Calculated properties

[scalar-relativistic r²SCAN] free pair of neutral nickel and zirconium atoms, lowest state found, a positive value means Zr is the positive end of the dipole: dipole moment function μ(R) at R = 1.2 Å = 3.42 D, dipole moment function μ(R) at R = 1.3 Å = 3.83 D, dipole moment function μ(R) at R = 1.4 Å = 3.73 D, dipole moment function μ(R) at R = 1.5 Å = 1.61 D, dipole moment function μ(R) at R = 1.6 Å = 1.66 D, dipole moment function μ(R) at R = 1.8 Å = 1.74 D
[optB88-vdW//PBE0-D3(BJ)] the gas-phase reaction CH3CH(CH3)CH(CH3)CH3 → CH3C(CH3)C(CH3)CH3 + H2 (remark: not checked against measurements): ΔrH(298 K) = 95.6 kJ mol⁻¹
[ωB97M-V//ωB97X-D3(BJ)] gas-phase reaction e + PH2(NH2) → NH2⁺ + PH2 + 2e (remark: not checked against measurements): 0 K thermochemical threshold energy = 14.37 eV
[transition-state theory with Eckart tunneling on r²SCAN-D4//ωB97X-D3(BJ)] metathesis reaction IrCl3 + Si2H6 → IrHCl2 + SiH3SiH2Cl in the gas phase (remark: not checked against measurements; in ωB97M-V at 300 °C it's limited by collisions, so only an upper bound; overstated, as the saddle lies below the reactants; strong spin-orbit coupling is left out): base-10 logarithm of the limiting high-pressure rate constant k∞ in cm³ molecule⁻¹ s⁻¹ at 100 °C = -9.5, base-10 logarithm of the limiting high-pressure rate constant k∞ in cm³ molecule⁻¹ s⁻¹ at 200 °C = -9.5, base-10 logarithm of the limiting high-pressure rate constant k∞ in cm³ molecule⁻¹ s⁻¹ at 300 °C = -9.4, base-10 logarithm of the limiting high-pressure rate constant k∞ in cm³ molecule⁻¹ s⁻¹ at 400 °C = -9.4
[PBEsol on r²SCAN+rVV10 geometries] Al_Zr–V_O pair at the 180° (010) DW in polar o-phase ZrO2 (Pca2_1), no sign change of the tetragonal X2⁻ mode, polar layers in register, net charge +1, defect at fractional positions (0, 0, 0) and (-0.25, -0.25, 0.25) of the nonpolar parent, O site with CN = 3, wall area 54 Å² per defect, wall migration by the shift-inside path (O stays in its cation tetrahedron) (remark: not checked against measurements; the wall slides freely from some places; uncorrected for its images' field, which can attract the wall): energy barrier for the domain wall to step through the defect in the easier direction = 0.001 eV, energy barrier for the domain wall to step through the defect in the harder direction = 0.425 eV, Ea for domain-wall motion past the defect (overall, easy direction) = 1.058 eV, overall energy barrier for the domain wall to pass the defect, harder direction = 1.160 eV
[rev-vdW-DF2] c-[C(CH2CH2)CHCHCHCHCH]* + O* → c-[C(CHCH2)CHCHCHCHCH]* + OH* on Ru(10-15) (remark: not checked against measurements): reaction energy E_rxn, non-interacting separate adsorbates = -0.35 eV
[PBEsol on HSE06 geometries] Al2O3-covered, cation-terminated In0.5Ga0.5As(001), model's 6 O atoms bonded to four Al in the amorphous Al2O3 in a stack (remark: atoms' shifts narrowly missed their lab check; one small model of the interface; the alloy is an ordered stand-in): average initial-state O 1s core-level shift relative to the mean binding energy inside the amorphous Al2O3 = -0.01 eV, min. initial-state O 1s CLS (vs. a-Al2O3 interior average) = -0.28 eV, max. initial-state O 1s BE shift (vs. mean BE inside the a-Al2O3) = 0.34 eV
[r²SCAN+rVV10] atomic Cl adsorbed on hydroxylated bixbyite Y2O3(111), with 3.1 bridging OH per nm², coverage of 0.52 nm⁻² (remark: the gap nearly closes, so it's sensitive to the cell and method): net Bader charge of the adsorbate = -0.83 e, change in vacuum level on adsorption = 0.34 eV, adsorbate magnetic moment, Hirshfeld spin analysis, magnitude = 0.00 μB
[PBEsol on rescaled r²SCAN geometries] ZrN in No. 225, free-standing 0.66 nm thick (111) film, thickness 5 atomic layers, two Zr-terminated surfaces, T = 300 K, I ∥ [1-21] (remark: not checked against measurements): Sharvin conductance per unit width = 5.81 G₀/nm, specific ballistic conductance Gb/A = 0.686 ×10¹⁵ S/m², Sharvin conductance per unit area relative to the bulk value = 0.596, ratio of electrical conductivity to that of the bulk for a common constant relaxation time = 0.188, relative contribution of the majority spin channel to the total ballistic conductance = 34 %
[HSE06 on r²SCAN+rVV10 geometries] rutile-phase TiO2 containing 2 Al in place of Ti and 1 vacant O site per 16 formula units, lowest-energy configuration found, (101) film under +1% biaxial strain, space group P1 (remark: not checked against measurements; the rutile cell can't hold a distortion that may lower it; for one orientation of the dopants): calculated energy band gap = 3.52 eV
[scalar-relativistic CCSD(T)] free pair of neutral aluminum and copper atoms, lowest state found, impact parameter b = 0, vs. Ecm (remark: not checked against measurements): closest-approach distance at 1 eV = 1.676 angstrom, closest-approach distance at 3 eV = 1.570 angstrom, closest-approach distance at 10 eV = 1.365 angstrom, closest-approach distance at 30 eV = 1.126 angstrom, closest-approach distance at 100 eV = 0.879 angstrom, closest-approach distance at 300 eV = 0.671 angstrom
[optB88-vdW//r²SCAN+rVV10] non-crystalline Al2O3 with 7.2 surface OH groups per square nanometer, reaction Mo(CO)6 → Mo(CO)5* + CO at a full inhibitor layer of iodoethane (bound by EtI + H* → C2H5* + HI; 4.5 per nm²), lateral cell area: 1.11 nm² (remark: not checked against measurements; one patch of a glass that a learned potential made; the slab has a lower form): reaction energy from the separated reactants to the adsorbed products = 1.31 eV, E(separated products) − E(separated reactants) = 1.33 eV
[rev-vdW-DF2] solid Zn4(C6H10NO2)4(Me)4 (C6H10NO2 has SMILES O=C([O-])N1CCCCC1), molecular crystal in the P42/n structure, primitive cell of 2 formula units: average Zn–O bond length = 2.058 angstrom, average Zn–C bond length = 1.959 angstrom, smallest intermolecular H–H separation = 2.17 angstrom, closest approach of carbon and hydrogen atoms in different molecules = 2.89 angstrom, smallest intermolecular C–C separation = 3.56 angstrom, closest approach of zinc and carbon atoms in different molecules = 3.94 angstrom
[DFT (PBEsol)] alpha-quartz SiO2 in No. 154, interstitial zinc (Zn_{i}) diffusion, path: the lowest for long-range travel along one line, charge +2 (remark: not checked against measurements): migration barrier = 0.09 eV, ΔVm (> 0 if the migration barrier rises under compression) = -2.7 Å³, strain derivative of the migration barrier for biaxial strain in the (001) plane (tensile positive) = 1 meV/%, lower limit over orientations of the slope of hopping barrier versus tensile strain, uniaxial loading along [100] = -12 meV/%, highest change in migration barrier per unit tensile strain over all orientations, uniaxial stress along [100] = 25 meV/%
[r2SCAN meta-GGA] amorphous In-Ga-Zn-O (In:Ga:Zn = 1:1:4), Zn atom (bonded to 4 O; 2.32 Å from the defect) at interstitial H (charge +1; as a hydroxyl; nearest metals Zn at 2.3 Å, Zn at 2.4 Å, Zn at 2.4 Å, Zn at 2.6 Å and Zn at 2.7 Å) (remark: such values missed their lab check; a learned potential made the glass; includes a lasting rearrangement of the glass): QCC C_Q for Zn-67 = -13.8 MHz, electric field gradient asymmetry parameter = 0.34
[ωB97M-V//ωB97X-D3(BJ)] gas-phase dissociation Hf(SMe)4⁺ → Hf(SMe)3 + SMe⁺ (remark: not checked against measurements): dissociation energy D_0 = 4.94 eV